TiZr₂Se₆, neutral vacant Zr site in a sheet, supercell size: 36 atoms by GGA-PBE (remark: doubtful: the moment doesn't fit the electron count, so bands are partly filled on this k-mesh) => net spin moment of the cell 1.5 μB, largest spin moment on one atom 0.138 μB
Si₇Ge₆Sn (Cm), neutral interstitial H, supercell size: 42 atoms by GGA-PBE (remark: doubtful) => net spin moment of the cell 0.377 μB, largest spin moment on one atom 0.009 μB